Y2Al2SiGe (Amm2, orthorhombic), (1,1) superlattice
functional: PET-OMAD-S (machine-learned potential)
compression modulus: 86 GPa

CsRbAu2Te2 (Pmm2, orthorhombic), (1,1) superlattice
functional: PBEsol
formation energy per atom: -0.63 eV/atom

CuPt-ordered Ga2PAs
functional: MACE-MPA-0 (machine-learned potential)
formation energy per atom: -0.39 eV/atom

TaVNb2C2N2 (Pm), 2 + 2 superlattice
functional: PBEsol
mean Ta–neighbor distance (6 nearest neighbors): 2.207 angstrom
mean V–neighbor distance (6 nearest neighbors): 2.145 angstrom